First-principles data

[DFT (LDA)] Zr2TeSe (Amm2): density of states N(E) averaged over approximately EF ± 0.4 eV = 0.491 states/eV per atom
[DFT-HSE06] Ti2CO(110) (I41/amd, No. 141), 9.0 Å film: density of states N(E) averaged over approximately EF ± 0.2 eV = 0.256 states/eV per atom
[r2SCAN+D3(BJ)-ATM] Ga4Al3N7 (Cm): theoretical largest spacing between adjacent energy levels near the Fermi level = 3.200 eV, theoretical gap between the highest occupied and lowest unoccupied levels = 3.200 eV
[SCAN] Ni2AuSn4 (R-3m, No. 166), neutral nickel self-interstitial, 28-atom cell: density of states N(E) averaged over approximately EF ± 0.4 eV = 0.351 states/eV per atom
[EV93] Zn3PbSe4 (Pm-3m): R(589 nm) = 49.09 %, index of refraction at 589 nm = 4.134, extinction coefficient at 589 nm = 2.475, index of refraction at 193 nm = 1.163, extinction coefficient at 193 nm = 1.861
[AM05+SOC] β-SeO2 (Pmc21), Ir substituting for Se (site 2 of 2), 1 in 8: net spin magnetic moment per cell = 0.988 Bohr magnetons, maximum atom-resolved spin moment = 0.496 Bohr magnetons, magnitude of the largest atomic orbital magnetic moment = 0.159 Bohr magnetons
[r2SCAN+rVV10] ordered In0.75Ga0.25Se (R3m, No. 160), indium-site tin (site 2 of 3), 1 in 12 (remark: doubtful: the moment doesn't fit the electron count, so bands are partly filled on this k-mesh): net spin magnetic moment per cell = 0.703 Bohr magnetons, maximum atom-resolved spin moment = 0.098 Bohr magnetons
[r2SCAN+D3(BJ)] RbAg2Cl3 (Immm), (100) surface, 8.5 Å film: electron affinity = 3.06 eV
[DFT (LDA)] TiCo3, (0001)-oriented film, about 8 Å thick: net magnetization = 0.70 μ_B/atom
[DFT-PBEsol] SrMg2Ir2(100) (I4/mmm, No. 139), 13.1 Å film: surface energy γ = 1.30 J m⁻²
[M06-SX] Sn2Si3GeSe12 (P1): theoretical band gap = 2.52 eV
[DFT-PBEsol] NiCuAl4(10-10) (P-3m1, No. 164), 9.8 Å film: vacuum work function = 4.15 eV
[DFT-HSE06] strontium orthostannate (P42/ncm, No. 138), tin-site lead, 1 in 4: energy of substitution = 3.07 eV
[DFT-PBEsol] VSnS4 (P21/c, No. 14): closest atom–atom distance = 2.147 Å
[PBEsol+SOC] PuBi (Fm-3m), (110) surface, 11.1 Å film (remark: not the ground state): density of states N(E) averaged over approximately EF ± 0.2 eV = 3.866 states/eV per atom, maximum atom-resolved spin moment = 4.977 Bohr magnetons, magnitude of the largest atomic orbital magnetic moment = 2.949 Bohr magnetons
[DFT-HSE06] Li2TeI6, tellurium-site selenium in a sheet, 1 in 7: electron affinity = 4.30 eV